Measurements on V2CGe (MAX phase, P63/mmc) find a band gap of 0 eV (a metal, no gap).
Q: What does LDA (VWN) give for V2CGe (C2/m)?
A: The calculated band gap is 0.0 eV.

Q: What does DFT (r2SCAN) give for V4Ir6AlIn (I4/mmm)?
A: The density ρ is 14.63 g/cm^3, the mean distance to the closest neighbouring atom is 2.642 Å, the a-axis length is 3.976 Å, the c is 21.53 Å, the average distance from Al to its 12 nearest neighbors is 2.778 Å and the average distance from In to its 12 nearest neighbors is 2.778 Å.